At the r2SCAN+rVV10 level, C20H14Te2 [#15] shows an energy above hull of 186 meV/atom, a cohesive energy of 5.27 eV/atom, a density of 2.14 g/cm³ and a formation energy with spin-orbit coupling of 0.061 eV/atom.
According to r2SCAN, Na3GaH6 [Cmc21] has a mean Bader basin volume (Na) of 10.9 Å³, a mean Bader basin volume (Ga) of 17.5 Å³ and a mean Bader basin volume (H) of 16.4 Å³.
According to r2SCAN+U, CuMg14ZnO16 [#47] has an electrons per atom (filled shells, Cu 3d) of 9.2, a band centre from the valence band top (filled shells, Cu 3d) of -3.86 eV, an electrons per atom (filled shells, Zn 3d) of 9.9, a band centre from the valence band top (filled shells, Zn 3d) of -5.02 eV, an electrons per atom (filled shells, O 2p) of 5.5 and a band centre from the valence band top (filled shells, O 2p) of -2.94 eV.
According to r2SCAN, Ba2PdZn5 [#63] has an absorption of a small sphere in water (400 to 700 nm) of 21 μm²/μm³ and an absorption of a small sphere in water (700 to 1350 nm) of 4.2 μm²/μm³.
According to r2SCAN, YScCu4 [Immm] has a unscreened plasma energy of free electrons of 5.06 eV, a least unscreened plasma energy over polarisations of 4.01 eV, a lowest plasmon of 12.39 eV, a plasmonic quality −ε1/ε2 at 633 nm of 1.5, a sunlight absorbed by an opaque piece of 30 % and a daylight through a 10 nm film of 49 %.
At the r2SCAN level, Ba2MgPd2 [#12] shows an energy of formation of -0.53 eV/atom.
According to r2SCAN, Li3Zn2PtO6 [#12] has a magnetisation of 0.10 T and a spin polarisation at Fermi level of -81 %.
At the r2SCAN+rVV10 level, Cs2Sb4S7 [#14] shows a mean Bader charge (Cs) of 0.82 e, a mean Bader charge (Sb) of 1.19 e and a mean Bader charge (S) of -0.91 e.
According to r2SCAN, Ba2Ca3Rh2 [#12] has a bulk modulus of 23 GPa.
At the r2SCAN+U level, Np2PuO6 [#71] shows a sizes of spin moments (with spin-orbit coupling, Np) of 2.54 μB and a sizes of spin moments (with spin-orbit coupling, Pu) of 3.50 μB.
According to r2SCAN, YPd2Cu3 [#191] (remark: metallic, and in good metals electrons carry most of the heat) has a bulk over shear modulus of 2.55, a longitudinal sound speed of 4.88 km/s, a transverse sound speed of 2.48 km/s, a mean sound speed of 2.78 km/s, a Debye temperature of 330 K and a minimum lattice thermal conductivity of 0.87 W/(m K).
According to r2SCAN, the 121Sb Mössbauer spectrum of Pt12In3Sb [#123] has an isomer shift against InSb (Sb) of 0.33 mm/s, a quadrupole coupling (Sb) of -0.43 mm/s, a field gradient Vzz (Sb) of 0.98 ×10²¹ V/m² and a field gradient's asymmetry (Sb) of 0.00.